Calculated properties

Formula & Space group & System & Theory & Remark & Result \\
\hline
monoclinic HfO2 & P21/c & F-N pair (F_{O}–N_{i}), q = 0, 3-fold coordinated O site, host O–Hf bond lengths 2.04–2.14 Å & r²SCAN & - & Bader charge on a single O atom at 4.8 Å from the defect centre -1.34 e; Bader charge on a single O atom at 5.5 Å from the defect centre -1.35 e \\
free-standing β-Ga2O3 (100) slab (C2/m phase) with 6 cation layers & - & indexed on a 12.2 × 3.0 × 5.8 Å cell, 2×1 cell, with 2 × (O replaced by 2 F) on each face per 35 Å² cell & r2SCAN+rVV10 & not checked against measurements; the k-mesh can miss a band edge & two-surface average ionization energy (IE) 9.41 eV; electron affinity averaged over both surfaces 6.28 eV; theoretical VBM–CBM gap (counting any surface states) 3.1 eV \\
diffusion of the Al self-interstitial along the Σ9 (221)[1-10] symmetric tilt grain boundary in CsCl-type RuAl & - & - & PBEsol & not checked against measurements & [11-4] migration barrier 3.73 eV \\
(2×1) phase of Cl-capped Si(001) & - & reaction AsH3(g) + Cl* → AsH2* + HCl(g) (exchange with a surface group; the two bonds swap partners) at a surface Si atom, A_cell = 2.36 nm² & transition-state theory on HSE06-D3(BJ)//r2SCAN+rVV10 & not checked against measurements & log10 of the reaction rate per free site (s⁻¹) from the gas phase at 1 Torr and 400 °C -3.9; log10 of the reaction rate per free site (s⁻¹) from the gas phase at 1 Torr and 600 °C -2.3; log10 of the reaction rate per free site (s⁻¹) from the gas phase at 1 Torr and 800 °C -1.3; log10 of the reaction rate per free site (s⁻¹) from the gas phase at 1 Torr and 1000 °C -0.5 \\
hexagonal Rh7B3 & P63mc & after r2SCAN structural relaxation & r2SCAN + Boltzmann transport with a constant mean free path & this method missed its lab check; the bands' parts of the mean Hall coefficient nearly cancel, so unequal scattering could change even its sign & normal Hall coefficient at 295 K (low field along a, negative for n-type conduction) -0.032 ×10⁻¹⁰ m³/C; initial slope dρ_H/dB of the ordinary Hall resistivity at 295 K for B ∥ c (negative if electron-like) 2.79 ×10⁻¹⁰ m³/C; orientationally averaged weak-field ordinary Hall coefficient at 295 K 0.909 ×10⁻¹⁰ m³/C \\
gas-phase ligand exchange between SiF4 and Al(CH3)3 to form SiF3CH3 and Al(CH3)2F & - & - & ωB97X-D3(BJ) & - & ΔS_rxn at 298 K and 1 bar 18.6 J/(mol K); ZPE contribution to the enthalpy of reaction 3.1 kJ mol⁻¹ \\
elementary step CH3NC(CH3)(O)NCH3* + * → CH3NC(CH3)(O)NCH2* + H* on Co(0001) & - & - & r2SCAN+rVV10//rev-vdW-DF2 & the same calculation in rev-vdW-DF2 missed its lab check & intrinsic activation energy of the surface step, from the adsorbed reactant 0.04 eV \\
orthorhombic Si2N2O & Cmc21 & N-H pair (N_{O}–H_{i}), charge -1, spin 1/2, about Cs symmetry, nucleus: Si with 1 O at 1.63 Å and 3 N at 1.71 to 1.73 Å, 3.02 Å from the atom with the most spin, mean of 2 alike & HSE06 & this charge is never the stable one; the isotropic part lacks core polarization & isotropic hyperfine interaction with the ²⁹Si nucleus -52.3 MHz; ²⁹Si anisotropic hyperfine parameter b (with A∥ = a + 2b) -2.28 MHz \\
wurtzite GaN & P63mc & Al migration by the vacancy mechanism, path: the lowest for long-range travel within one plane, on Ga's site, paired with a vacancy of Ga, charge -3 & r²SCAN & a rival form or path lies close; not checked against measurements & migration barrier at a hydrostatic volumetric strain of -1.5% 2.191 eV; migration barrier at a hydrostatic volumetric strain of +1.5% 2.313 eV; E_m at -2% biaxial (001) in-plane strain 2.091 eV; E_m at +2% biaxial (001) in-plane strain 2.400 eV; diffusion barrier for the most favourable orientation under uniaxial [100] loading, strain -1% 2.128 eV; diffusion barrier for the most favourable orientation under uniaxial [100] loading, strain +1% 2.230 eV \\
YCp3 adsorbed on α-cristobalite SiO2(101) with 4.9 single silanols per nm² & - & associative (non-dissociative) adsorption at 0.61 nm⁻² & r2SCAN+rVV10 & - & shortest Y_ads–O_surf bond distance 2.48 Å; largest-magnitude change in Y-C bond length on adsorption (signed) 0.102 Å; largest change in d(C–C) from the free to the adsorbed molecule 0.018 Å \\
m-ZrO2 (010) slab in vacuum (P21/c, 6 cation layers) & - & H2O adsorbed on both faces, 2 per 27 Å² on each & HSE06 on r2SCAN+rVV10 geometries & this method missed its lab check; sensitive to the arrangement of H; the k-mesh can miss a band edge & IP (bulk VBM, higher-vacuum-level side) 6.79 eV; ionisation energy from the bulk band edge (face with the lower vacuum level) 6.24 eV \\
amorphous multicomponent oxide with In, Ga and Zn cations in a mole ratio of 4:2:3 & - & O atom (bonded to 2 In and 2 Zn; 3.52 Å from the defect) at an O vacancy (charge 0; the missing O was bonded to 3 In and 1 Zn; nearest metals In at 1.8 Å, Zn at 1.8 Å, In at 2.5 Å, In at 3.1 Å and Zn at 3.6 Å) & HSE06 on r2SCAN geometries & such values missed their lab check; a learned potential made the glass & ¹⁷O NMR quadrupolar coupling parameter C_Q 3.22 MHz \\